Compound; Symmetry; Case; Functional; Remark; Result
Sn₂OF₂; C2/m; (010) surface plane, outermost layer Sn, subsurface 2 F, from the bulk band edges; HSE06; -; electron affinity (EA) 2.73 eV
C15b ZrNi₅; -; (111) surface plane, outermost layer a half-occupied layer of Ni, subsurface Ni and Zr and, on the other side, outermost layer a half-occupied layer of Ni, subsurface 3 Ni; r2SCAN; -; "mean surface energy γ 2.40 J m⁻²; azimuthally averaged mean surface stress (tensile > 0) 0.8 N/m"
zinc-blende InP; F-43m; N on P's site next to a vacancy of In; r2SCAN; "N_P–v_In(0) can rearrange into a lower defect; the host may rearrange around N_P–v_In(0); N_P–v_In can rearrange into a lower defect"; metastable (0/−1) level relative to the valence band maximum 0.26 eV
palladium tetrafluoride (PdF₄); Fdd2; self-trapped electron polaron; r2SCAN; -; "EST 0.21 eV; depth of the level below the bottom of the conduction band 0.54 eV; lattice deformation energy 0.33 eV; hopping energy barrier E_hop 0.06 eV"